Compound	Case	Theory	Remark	Result
a-In–Ga–Zn–O with cation ratio In:Ga:Zn = 4:1:1	O atom (bonded to 3 In and 1 Zn; 3.45 Å from the defect) at interstitial H (charge +1; as a hydroxyl; nearest metals Zn at 2.2 Å, Zn at 2.3 Å, In at 2.7 Å, In at 2.7 Å and In at 2.8 Å)	LAK on r2SCAN geometries	such values missed their lab check; a learned potential made the glass; includes a lasting rearrangement of the glass	¹⁷O quadrupole coupling constant (C_Q) 1.82 MHz
low-density a-InGaZnO4 (ρ = 5.53 g/cm³)	O atom (bonded to 3 In and 1 Zn; 3.86 Å from the defect) at an O vacancy holding one H (charge +1; as H on metal; the missing O was bonded to 4 In; nearest metals In at 2.2 Å, In at 2.3 Å, In at 2.5 Å, In at 2.5 Å and Ga at 3.5 Å)	HSE06 on r2SCAN geometries	such values missed their lab check; a learned potential made the glass	¹⁷O quadrupole coupling constant (C_Q) 0.95 MHz
amorphous oxide of In and Zn in the atomic ratio 5:1	O atom (bonded to 4 In at 2.08 to 2.43 Å), defect-free, quenched sample 2	HSE06 on r2SCAN geometries	such values missed their lab check; a learned potential made the glass	¹⁷O quadrupole coupling constant (C_Q) 2.40 MHz
amorphous oxide of In and Ga in the atomic ratio 1:1	O atom (bonded to 3 In and 1 Ga; 3.22 Å from the defect) at an O vacancy (charge 0; the missing O was bonded to 3 In; nearest metals In at 1.7 Å, In at 1.9 Å, In at 2.6 Å, Ga at 3.4 Å and Ga at 3.5 Å)	DFT (r2SCAN)	such values missed their lab check; a learned potential made the glass	¹⁷O quadrupole coupling constant (C_Q) 0.99 MHz; quadrupole asymmetry parameter η 0.87